With r2SCAN, we obtain for Sn2PdSr [Cmcm] a plasma frequency of 4.60 eV, a rms Fermi velocity of 7.27 ×10⁵ m/s, a resistivity times mean free path of 17.4 ×10⁻¹⁶ Ω m², a lowest plasma frequency of 3.56 eV, a highest plasma frequency of 5.28 eV and a resistivity times mean free path along best axis of 13.1 ×10⁻¹⁶ Ω m².
Calculations on Ru3Al2Ge [Cmmm] with r2SCAN yield a plasma frequency of 6.24 eV, a rms Fermi velocity of 5.65 ×10⁵ m/s, a resistivity times mean free path of 8.57 ×10⁻¹⁶ Ω m², a lowest plasma frequency of 5.35 eV, a highest plasma frequency of 6.75 eV and a resistivity times mean free path along best axis of 7.34 ×10⁻¹⁶ Ω m².
With r2SCAN, we obtain for RhW2B2 [Immm] a plasma frequency of 4.34 eV, a rms Fermi velocity of 4.99 ×10⁵ m/s, a resistivity times mean free path of 13.6 ×10⁻¹⁶ Ω m², a lowest plasma frequency of 3.51 eV, a highest plasma frequency of 5.20 eV and a resistivity times mean free path along best axis of 9.98 ×10⁻¹⁶ Ω m².
With r2SCAN, we obtain for Sc3CoPt2 [Cmmm] a plasma frequency of 5.27 eV, a rms Fermi velocity of 6.62 ×10⁵ m/s, a resistivity times mean free path of 12.2 ×10⁻¹⁶ Ω m², a lowest plasma frequency of 4.94 eV, a highest plasma frequency of 5.51 eV and a resistivity times mean free path along best axis of 11.3 ×10⁻¹⁶ Ω m².
Calculations on Ba4Pt2Bi5 [P2/m] with r2SCAN+rVV10 yield a plasma frequency of 2.69 eV, a rms Fermi velocity of 5.20 ×10⁵ m/s, a resistivity times mean free path of 37.4 ×10⁻¹⁶ Ω m², a lowest plasma frequency of 2.03 eV, a highest plasma frequency of 3.63 eV and a resistivity times mean free path along best axis of 22.6 ×10⁻¹⁶ Ω m².
With r2SCAN+rVV10, we obtain for Zr2RhTe4 [C2/m] a plasma frequency of 2.75 eV, a rms Fermi velocity of 3.40 ×10⁵ m/s, a resistivity times mean free path of 24.8 ×10⁻¹⁶ Ω m², a lowest plasma frequency of 2.28 eV, a highest plasma frequency of 3.27 eV and a resistivity times mean free path along best axis of 18.9 ×10⁻¹⁶ Ω m².
Calculations on Mn2NiSe4 [Fd-3m] with r2SCAN yield a plasma frequency of 2.55 eV, a rms Fermi velocity of 3.12 ×10⁵ m/s, a resistivity times mean free path of 28.2 ×10⁻¹⁶ Ω m² and a spin polarisation of current of 98 %.
Calculations on Co2MoWP4 [P-6m2] with r2SCAN yield a plasma frequency of 4.22 eV, a rms Fermi velocity of 4.40 ×10⁵ m/s, a resistivity times mean free path of 12.7 ×10⁻¹⁶ Ω m², a lowest plasma frequency of 4.13 eV, a highest plasma frequency of 4.40 eV and a resistivity times mean free path along best axis of 12.6 ×10⁻¹⁶ Ω m².
With r2SCAN, we obtain for Pd14AgBi [P4/mmm] a plasma frequency of 3.52 eV, a rms Fermi velocity of 2.50 ×10⁵ m/s, a resistivity times mean free path of 11.4 ×10⁻¹⁶ Ω m², a lowest plasma frequency of 3.24 eV, a highest plasma frequency of 3.66 eV and a resistivity times mean free path along best axis of 10.8 ×10⁻¹⁶ Ω m².
With r2SCAN, we obtain for Au3Ag2 [C2/m] a plasma frequency of 8.12 eV, a rms Fermi velocity of 13.0 ×10⁵ m/s, a resistivity times mean free path of 9.95 ×10⁻¹⁶ Ω m², a lowest plasma frequency of 7.79 eV, a highest plasma frequency of 8.43 eV and a resistivity times mean free path along best axis of 9.03 ×10⁻¹⁶ Ω m².
Calculations on Rh2ZrHf [Cmcm] with r2SCAN yield a plasma frequency of 3.90 eV, a rms Fermi velocity of 5.31 ×10⁵ m/s, a resistivity times mean free path of 17.8 ×10⁻¹⁶ Ω m², a lowest plasma frequency of 2.33 eV, a highest plasma frequency of 5.21 eV and a resistivity times mean free path along best axis of 10.2 ×10⁻¹⁶ Ω m².
With r2SCAN, we obtain for Cu5Pt [C2/m] a plasma frequency of 6.54 eV, a rms Fermi velocity of 8.12 ×10⁵ m/s, a resistivity times mean free path of 9.71 ×10⁻¹⁶ Ω m², a lowest plasma frequency of 6.11 eV, a highest plasma frequency of 7.14 eV and a resistivity times mean free path along best axis of 8.37 ×10⁻¹⁶ Ω m².